Simulation summary

CrNbO₄ (chromium niobate) (C2/m) was studied in r²SCAN+U, where its electron density-of-states effective mass equals 5.6 m0, its N_C (300 K) equals 3.3e+20 cm^-3, its energy difference from the first conduction band to the next with the same spin equals 0.01 eV, its valence-band hole effective mass equals 3.8 m0, its density of states effective mass of holes equals 4.0 m0 and its effective density of states for holes at T = 300 K equals 2e+20 cm^-3.

Within DFT-r2SCAN, EuAl₂O(BO₃)₂ (R32) is found to have an electron effective mass in the ab plane of 0.58 m0 and an electron effective mass along c of 0.51 m0.